Within r²SCAN+rVV10, the band of the bend of OH bonded to Si (one mode per cell) at the reacting site before the step Mg-O-H* + Hf(NMe2)4 → Mg-O-Hf(NMe2)3* + HNMe2 (earlier: MgCp2 binds at O-H and loses Cp as CpH, then H2O replaces the grafted group's Cp with OH, releasing CpH) on Q³ α-cristobalite SiO₂(101) surface (4.9 SiOH nm⁻²) (supercell cross-section 1.6 nm²) (remark: such values missed their lab check in r2SCAN+rVV10; other bonds also changed, which the equation doesn't show) is found to have a harmonic wavenumber of 1049 cm-1.